Compound  Space group  Theory  Result
InGaAl₂N₄  P-42m  DFT-PBE  a-axis lattice constant 4.598 Å; unit-cell edge length c 4.593 Å; crystal density 5.036 g/cc; mean nearest-neighbour (NN) spacing 1.960 Å; distance from gallium to the closest atom in its first coordination shell 1.993 Å; maximum first-shell Ga–neighbour separation r_max 1.993 Å
SnPbGe₂  R3m  DFT-PBE  a-axis lattice constant 4.466 Å; unit-cell edge length c 21.88 Å; crystal density 6.210 g/cc; mean nearest-neighbour (NN) spacing 2.713 Å; distance from lead to the closest atom in its first coordination shell 2.752 Å; maximum first-shell Pb–neighbour separation r_max 2.779 Å